Computed values

We ran r2SCAN+U on ZnMnGe2O6 (C2/c) and found that its per-atom electron population of the occupied Zn(3d) states is 9.9, its VBM-referenced center of mass of the occupied Zn 3d partial DOS is -5.63 eV, its per-atom electron population of the occupied Mn(3d) states is 5.2, its VBM-referenced center of mass of the occupied Mn 3d partial DOS is -2.31 eV, its per-atom electron population of the occupied Ge(4s) states is 0.5 and its VBM-referenced center of mass of the occupied Ge 4s partial DOS is -8.88 eV. We ran DFT (r2SCAN) on samarium nickel arsenide (SmNiAs) (P-6m2, #187) and found that its shear modulus is 55.7 GPa, its elastic modulus (E) is 144 GPa, its Poisson's coefficient ν is 0.29, its density ρ is 8.26 g/cc, its K is 111 GPa and its universal anisotropy index A^U is 0.14.